Formula & System & Method & Remark & Mean bond length ⟨r⟩ of the stretching bonds [Å] \\
\hline
hydroxylated (101) face of α-cristobalite SiO$_2$ with 4.9 OH nm⁻² present as single silanols & band of the Si-O stretch of O bonded to Hf and Si (mixed with the Hf-O stretch of O bonded to Hf and Si; one mode per cell) at the reacting site after the step O-HfBr3* + H → O-HfBr2* + HBr (earlier: HfBr4 binds at O-H and loses Br as HBr), 1.6 nm² cell & DFT-PBEsol & the product may have lower forms & 1.620 \\